Calculated properties

- transition state in the aqueous oxidation of the Si-Si bond of SiH3-SiH3 (a cluster model of silicon) by peracetic acid, 3 further explicit waters, etchant at 1 mol/L, one-step oxidation; at this point: 2 Si-O bonds form, Si-Si breaks, O-O breaks and H transfer: ωB97M-V/SMD//B3LYP-D4 Wiberg bond index of the Si–Si bond to the leaving group 0.78, central Si atomic charge (IAO) 0.34 e, q_IAO(leaving Si) 0.61 e, WBI of the forming Si–O bond 0.15
- aqueous SiF-Si under the dimer of a nine-atom cage cut from Si(100) and capped with H, pre-attack state, target bond denoted by the dash: ωB97M-V/SMD//B3LYP-D4 Wiberg bond index of the Si–Si bond to the leaving group 0.96, central Si atomic charge (IAO) 0.60 e, q_IAO(leaving Si) 0.20 e, HOMO eigenvalue -8.915 eV, E(LUMO) (may correspond to a diffuse state) -0.143 eV
- the first intermediate in the aqueous cleavage of the Si-Si bond of Si(OH)F-Si on an edge of a ten-atom cage cut from silicon and capped with H, as on a (100) face (a cluster model of silicon) by F⁻, 3 further explicit waters, etchant at 1 mol/L, associative path; at this point: adduct: ωB97M-V/SMD//B3LYP-D4 Wiberg bond index of the Si–Si bond to the leaving group 0.88, central Si atomic charge (IAO) 1.23 e, q_IAO(leaving Si) -0.04 e
- second transition state in the aqueous oxidation of the Si-Si bond of Si(OH)F2-SiH3 (a cluster model of silicon) by HO2⁻, 3 further explicit waters, etchant at 1 mol/L, multistep oxidation; at this point: Si-O forms, Si-Si breaks, O-O breaks and H transfer: ωB97M-V/SMD//B3LYP-D4 Wiberg bond index of the Si–Si bond to the leaving group 0.64, central Si atomic charge (IAO) 1.71 e, q_IAO(leaving Si) 0.25 e